First-principles data

Task: estimate the rev-vdW-DF2//r2SCAN+rVV10 result for the etch step (*O)3Si(OH) + HF(g) + NH3(g) → (*O)2SiF(OH) + *OH + NH3(g) (HF breaking the Si-O back bond, with NH3 as the proton's relay) on α-SiO2 (quartz) (10-10) with 7.6 vicinal Si–OH per nm² (1.31 nm² supercell) (remark: not checked against measurements; a proton is already shared or passed in the adsorbed state).
Answer: total adsorption energy of the two co-adsorbed reactants (negative for exothermic adsorption) -1.76 eV

Q: What does r2SCAN give for the 12 Zn atoms in a-InGaZnO (In:Ga:Zn = 2:3:1) (quenched structure 3, no defects) (remark: such values missed their lab check; a learned potential made the glass)?
A: The mean absolute C_Q(⁶⁷Zn) (all sites) is 22.5 MHz, the mean abs(C_Q) of ⁶⁷Zn (6 sites, Zn–O CN = 4) is 21.6 MHz and the mean abs(C_Q) of ⁶⁷Zn (5 sites, Zn–O CN = 5) is 18.3 MHz.

Q: What does RPBE on rescaled r2SCAN geometries give for a suspended 0.75 nm diameter [10-10]-oriented nanowire of Al3Pt2 (P-3m1) (20 atoms per unit cell, composition Al12Pt8, T = 300 K, transport along the wire axis) (remark: not checked against measurements; partly reconstructed from the ideal cut; a lower structure may have been missed; gapped, so only thermal carriers conduct and the value is very unsure)?
A: The conductance in the ballistic limit is 0.564 G₀, the ballistic conductance per unit cross-sectional area is 0.0974 ×10¹⁵ S/m², the bulk-normalized ballistic conductance per area is 0.205 and the conductivity ratio σ/σ_bulk assuming equal, constant relaxation times is 0.0366.

Q: What does PBEsol give for the band of the symmetric C-H stretch of CH3 bonded to three Ru (one mode per cell) at the reacting site after the step InMe3 → InMe2* + Me* on pristine Ru(0001) (1.0 nm² supercell) (remark: not checked against measurements; the product may have lower forms)?
A: The infrared band strength per cell for out-of-plane polarisation is 0.0 km/mol.

Q: What does HSE06 on r2SCAN geometries give for an O atom (bonded to 2 In and 2 Ga; to 2 In and 1 Ga without the defect; 2.57 Å from the defect) at an O vacancy holding one H (charge -1; as H on metal; the missing O was bonded to 2 In and 2 Ga; nearest metals In at 1.6 Å, In at 2.0 Å, Ga at 2.2 Å, Ga at 3.0 Å and Ga at 3.3 Å) in amorphous oxide of In and Ga in the atomic ratio 2:1 (remark: such values missed their lab check; a learned potential made the glass; it may ionize in a larger cell; metals trap two of the electrons, and in HSE06 such forms are almost never as stable as charge +1; includes a lasting rearrangement of the glass)?
A: The C_Q(¹⁷O) is 2.89 MHz.

Task: estimate the optB86b-vdW on r2SCAN geometries result for vacancy-assisted Re migration in MoP (molybdenum phosphide) (P-6m2) (occupying the Mo lattice site, associated with a missing Mo atom) (remark: the same calculation in r2SCAN missed its lab check).
Answer: activation energy of diffusion at a fixed vacancy concentration 3.83 eV

Task: estimate the HISS result for an Al substitutional paired with a N substitutional (AlGe–NGe) in diamond-cubic germanium (Fd-3m) (total magnetic moment 0 μB for q = 0 and 1 μB for q = -1) (remark: one charge is never the lowest (negative U); such values missed their lab check).
Answer: vertical absorption energy for exciting an electron from the defect at charge -1 to the conduction band 1.02 eV

Q: What does HSE06 on r2SCAN geometries give for an In atom (with a share of the trapped electrons; neighbours O at 2.14, 2.26, 2.27 and 2.34 Å; nearest metal In at 3.00 Å; 4.72 Å from the defect) at interstitial H (charge -1; as a hydroxyl; nearest metals In at 2.4 Å, Zn at 2.4 Å, In at 2.5 Å, Ga at 2.6 Å and In at 3.1 Å) in a-InGaZnO (In:Ga:Zn = 3:2:1) (remark: such values missed their lab check, which had only other elements; a learned potential made the glass; metals trap two of the electrons, and in HSE06 such forms are almost never as stable as charge +1)?
A: The ¹¹⁵In C_Q is 292 MHz and the quadrupolar asymmetry is 0.64.

Q: What does RPBE//rev-vdW-DF2 give for the reaction Al(CH3)BrCl* → Al(CH3)Br* + Cl* on Al-terminated D023-ZrAl3(110)?
A: The activation barrier relative to the adsorbed reactant is 0.13 eV and the E_TS − E(gas-phase reactant) is -1.01 eV.

Q: What does r2SCAN give for F on the C site paired with Mg on the Si site (FC–MgSi) in 4H-silicon carbide (4H polytype, charge +1, Cs symmetry, atom: the defect's F, with 3 Si and 1 Mg as neighbours) (remark: may depend on the cell's size and k-points)?
A: The Einstein frequency along the stiffest axis (all other atoms fixed) is 331 cm^-1, the Einstein wavenumber along the intermediate principal axis (all other atoms fixed) is 242 cm^-1 and the single-atom vibrational frequency in the softest direction with all other atoms frozen is 209 cm^-1.

Task: estimate the rev-vdW-DF2//r2SCAN+rVV10 result for the reaction N-H* + ZrCp(NMe2)3 → N-Zr(NMe2)3* + CpH (first ligand exchange) on β-Si3N4(0001) with 6.0 NH2 and 6.0 NH per nm² (1.50 nm² cell) (remark: not checked against measurements).
Answer: initial-state adsorption energy ΔE_ads (negative if energetically favourable) -0.69 eV, net energy change from isolated reactants to isolated products 0.51 eV, overall reaction energy at the most favourable site found (isolated reactants → isolated products) 0.32 eV, pre-desorption reaction energy E_rxn (vs. separated reactants) 0.40 eV and desorption energy of the gaseous byproduct 0.11 eV

Task: estimate the optB88-vdW//rev-vdW-DF2 result for Ir(Me-amd) adsorbed on Si-terminated IrSi(011) (axes b < a < c) precovered with 15.3 Si per nm² (1.57 nm² cell, Me-amd: N,N'-dimethylacetamidinate) (remark: the same calculation in rev-vdW-DF2 missed its lab check on clean surfaces; the surface itself rearranges; the layer rearranges into a higher form than its reference, and a lower one may exist; the layer is metastable).
Answer: E_form using solid Ir and CH4, NH3 and H2 gases as references 1.72 eV and ΔE_ads relative to the clean surface (positive = weaker adsorption) -1.44 eV

Q: What does LAK on r2SCAN geometries give for hexagonal AlN (P63mc) with Ge substituting for 2.78% of the Al atoms (1.3×10²¹ cm⁻³) (periodically repeated neutral dopants, lattice constants fixed at the undoped r2SCAN values, no SOC) (remark: not checked against measurements)?
A: The theoretical mean in-gap impurity-band position ⟨E_IB⟩ − E_VBM (minority spin) is 5.15 eV, the theoretical lower edge of the minority-spin impurity band in the gap relative to the VBM is 4.82 eV, the theoretical E_top − E_VBM of the minority-spin in-gap impurity band is 5.29 eV, the fractional occupancy of the in-gap impurity band in the minority-spin channel is 0.0 %, the projection of the spin-down (minority) in-gap impurity band onto the Ge atom is 34 % and the total projected weight on Ge's neighbors of the in-gap impurity states in the minority spin channel is 45 %.

Task: estimate the PBEsol result for polar orthorhombic HfO2 (space group 29) with cation-site Sr at 6.25% and compensating O vacancies on 3.12% of the O sublattice ((111) film, -2% biaxial strain, Hf30Sr2O62 SQS cell, homogeneous polarization switching via Pbcm with O crossing the cation planes) (remark: not checked against measurements).
Answer: switching barrier E_b 131.3 meV per formula unit, energy of the polarization-reversed state with respect to the starting state, for a fixed dopant arrangement 1.0 meV per formula unit and half of the polarisation reversal 2P_s along the c-axis 63.1 μC/cm2

Task: estimate the r2SCAN result for wurtzite-type GaN with beryllium substituted on 8.33% and titanium on 8.33% of the cation sites (cell relaxed to zero stress, single Ga40Be4Ti4N48 SQS, all units switched together via the layered hexagonal phase) (remark: not checked against measurements).
Answer: switching barrier E_b 378.1 meV per formula unit, energy of the polarization-reversed state with respect to the starting state, for a fixed dopant arrangement -1.9 meV per formula unit and half of the polarisation reversal 2P_s along the c-axis 133.7 μC/cm2

Task: estimate the LAK on r2SCAN geometries result for an H atom (of a hydroxyl; nearest O at 0.978 and 2.13 Å; its O has In at 2.05 Å (which has 4 O), In at 2.18 Å (6 O)) at interstitial H (charge -1; as a hydroxyl; nearest metals In at 2.7 Å, In at 2.7 Å, In at 2.9 Å, In at 3.3 Å and In at 3.3 Å) in amorphous oxide of In and Zn in the atomic ratio 5:1 (remark: such values missed their lab check, which had only other elements; a learned potential made the glass; metals trap two of the electrons, and in HSE06 such forms are almost never as stable as charge +1; includes a lasting rearrangement of the glass).
Answer: C_Q(²H) 0.260 MHz and quadrupolar asymmetry 0.06

Q: What does HSE06 ΔSCF on r2SCAN+rVV10 geometries give for an O atom (bonded to C and Si, and to Zr of the surface; one of 3 alike) of intact adsorbed Si(OEt)4 on hydroxylated monoclinic ZrO2 (-111) facet with 4.5 μ-OH groups per nm² (adsorbed at a surface density of 0.75 × 10¹⁴ per cm²) (remark: its lab check passed, but had no case like this; a bond of the surface opens)?
A: The E_B(O 1s) (adsorbate-free surface E_vac = 0, calibrated to one experimental line) is 537.15 eV and the XPS chemical shift of O 1s from the substrate component is 2.51 eV.

Q: What does r2SCAN+rVV10 give for a (100) slab of the tetragonal P42/nmc polymorph of Hf0.5Zr0.5O2 between short-circuited Rh(110) capacitor plates (8 cation planes thick, ordered alloy, clamped to the polar phase's lattice, pseudocubic indices, fourfold axis in the plane along the polar phase's long axis, fcc Rh strained to fit the film, abrupt single-domain model, at the narrower of its two interfaces) (remark: not checked against measurements; the film didn't stay uniform, so its phase and any polarization are only the starting ones; the film reconstructed here)?
A: The distance between the film's outermost cation plane and the first electrode plane is 2.69 Å, the buckling of the first electrode layer is 0.32 Å, the net Bader charge on the half of the electrode adjacent to the interface is 0.06 e/nm², the average net charge on the film's outermost oxygen atoms from Bader analysis is -1.21 e and the maximum protrusion of film oxygen beyond the film's outermost cations is 1.07 Å.

Task: estimate the optB88-vdW on rev-vdW-DF2 geometries result for an ordered monolayer of the alkyne C8H6 (R-C≡CH → RCC* + ½ H2, R = phenyl) on clean gold (111) surface (2-molecule cell, 4.58 molecules/nm²) (remark: not checked against measurements; noisy by about 0.05 eV; without the herringbone reconstruction).
Answer: φ (uncoated substrate) 5.50 eV

Q: What does HSE06 on r2SCAN geometries give for a Ga atom (bonded to 4 O; 3.06 Å from the defect) at an O vacancy with one H 3.6 Å away (charge -1; as H on metal; the missing O was bonded to 2 Ga and 1 Zn; the metals nearest to the vacant site are Ga at 1.5 Å, Ga at 1.6 Å, Zn at 2.1 Å, Ga at 3.2 Å and Ga at 3.2 Å) in amorphous oxide of Ga and Zn in the atomic ratio 2:1 (remark: such values missed their lab check; a learned potential made the glass; metals trap two of the electrons; includes a lasting rearrangement of the glass)?
A: The ⁷¹Ga quadrupole coupling constant (C_Q) is 14.4 MHz.

Task: estimate the r2SCAN on r2SCAN+rVV10 geometries result for the reaction Si-H + HCl → Si-Cl + H2 of one molecule with one Si-H bond in hydrogenated amorphous silicon, with 10% H (modelled as H12Si108) (at one 1.5 Å bond picked as typical, with the attacked Si bonded to H at 1.50, Si at 2.33, Si at 2.35 and Si at 2.48 Å, and the leaving H to 1 Si) (remark: barely checked against measurements; a learned potential made the glass; probably about 0.2 eV too low, to judge by coupled cluster on molecules).
Answer: energy barrier relative to the most stable pre-reaction complex at the bond 0.30 eV

Q: What does r2SCAN+rVV10 give for Ni_1 on Zn(0001)?
A: The shortest distance to an Zn atom at the transition state of the lowest-barrier hop is 2.22 Å, the adatom height at the transition state of the easiest hop, relative to the clean surface's outermost atom is 1.41 Å, the QTAIM (Bader) charge at the saddle point of the lowest-barrier hop is -0.22 e and the absolute value of the Hirshfeld-projected spin moment on the adatom, easiest-hop TS is 0.00 μ_B.

Task: estimate the RPBE//rev-vdW-DF2 result for the splitting of surface-bound H2O2 into 2 surface-bound OH fragments on molybdenum(110) with a pre-existing oxygen coverage of 10.7 atoms per nm² (1.12 nm² surface supercell) (remark: the layer has a lower arrangement that the search missed; any barrier to entering the layer is left out; no saddle, as the path falls straight to the products).
Answer: maximum energy along the proposed reaction path, relative to the gas-phase reactant -0.01 eV

Q: What does HSE06 on r2SCAN geometries give for an O atom (bonded to 2 In and 1 Ga at 1.94 to 2.12 Å) in amorphous In-Ga-Zn oxide (In:Ga:Zn = 3:1:1) (defect-free, quenched sample 7) (remark: such values missed their lab check; a learned potential made the glass)?
A: The C_Q(¹⁷O) is 4.16 MHz.

Task: estimate the HSE06-D3(BJ)//r2SCAN+rVV10 result for the reaction Sn* + 4 F* + 4 HCOOH(g) → Sn vacancy + Sn(HCOO)4(g) + 4 HF(g) at a top Sn atom (originally bonded to 6 F) on (001) surface of SnF4 (surface unit cell of 1.65 nm²) (remark: r2SCAN+rVV10 missed its lab check on which materials etch).
Answer: ΔE_rxn per atom removed (overall reaction) 3.75 eV

Task: estimate the PBEsol result for the band of the rock of CH3 bonded to Si (mixed with the rock of CH3 bonded to Si and W; the lower in wavenumber of 2 such; one mode per cell) at the reacting site after the step SiMe3(NMe2) → SiMe3* + NMe2* on pristine W(110) (1.1 nm² supercell) (remark: not checked against measurements; the product may have lower forms).
Answer: infrared band strength per cell for out-of-plane polarisation 1.2 km/mol

Task: estimate the PBE0-D3(BJ)/SMD//B3LYP-D4 result for aqueous Sc-O scission with H2O2 as the etching species (no O-O cleavage, Sc(OH)F(H2O)-OSc(OH)2(H2O) cluster for Sc2O3) (plus 3 explicit H2O, etchant conc. 1 M, route beginning with attachment of the incoming group to the metal) (remark: this method missed its lab check; in ωB97M-V/SMD it lies below a neighboring minimum, so is no barrier from that side; includes the metal's uptake of water; the metal may hold too few waters; forms with a further bridge, which can be much lower, were left out).
Answer: Gibbs free energy of the second transition state (H transfer) relative to the separated reactants at 25 °C -67.8 kJ mol⁻¹

Q: What does HSE06 on r2SCAN geometries give for a Ga atom (bonded to 5 O at 1.88 to 2.02 Å) in amorphous Ga-Zn oxide (Ga:Zn = 1:1) (defect-free, quenched sample 3) (remark: such values missed their lab check; a learned potential made the glass)?
A: The ⁷¹Ga quadrupole coupling constant (C_Q) is -24.3 MHz.

Q: What does RPBE on rescaled rev-vdW-DF2 geometries give for a single Si_Ti substitution 0.2 Å below the (100) surface of TiN (remark: the same calculation in rev-vdW-DF2 missed its lab check on pure metals; reference state: run without spin, though it may be magnetic)?
A: The E_seg (vs. equivalent site 4.2 Å deep, negative when this site is preferred) is -0.24 eV.

Task: estimate the r2SCAN result for an O atom (bonded to 1 In and 2 Ga; 3.79 Å from the defect) at interstitial H (charge +1; as a hydroxyl; nearest metals Ga at 2.3 Å, Ga at 2.5 Å, Ga at 2.6 Å, In at 2.8 Å and In at 2.9 Å) in amorphous oxide of In and Ga in the atomic ratio 1:2 (remark: not checked against measurements; a learned potential made the glass; without the cell's charged background, about 0.2 eV higher per unit of positive charge; with the core hole its sign may differ).
Answer: O 1s binding energy shift without final-state effects, relative to the O average in the defect-free film -0.08 eV and ΔE_B(O 1s, initial state) with respect to the same site in the defect-free cell 0.14 eV

Q: What does r2SCAN+rVV10//rev-vdW-DF2 give for the surface reaction Rh(hfac)(CO)2* -> Rh(CF3C(O)CC(CF3)O)(CO)2* + H* over the (211) facet of Rh precovered with 11.2 B per nm² (1.78 nm² cell, hfac: hexafluoroacetylacetonate) (remark: the same calculation in rev-vdW-DF2 missed its lab check on clean surfaces' barriers; the surface itself rearranges; the slab's lower magnetic state isn't used)?
A: The activation barrier relative to the adsorbed reactant is 1.01 eV and the E_TS − E(gas-phase reactant) is -2.95 eV.

Task: estimate the rev-vdW-DF2 result for an ordered monolayer of the phosphonic acid C11H25O4P (R-PO(OH)2 → RPO3H* + ½ H2, R = 11-hydroxyundecyl) on clean platinum (111) surface (1-molecule cell, 5 molecules/nm²) (remark: this kind of calculation missed its lab check; such tilts were far too large; includes a rearrangement of the surface).
Answer: tilt angle of the tails relative to the surface normal 34 °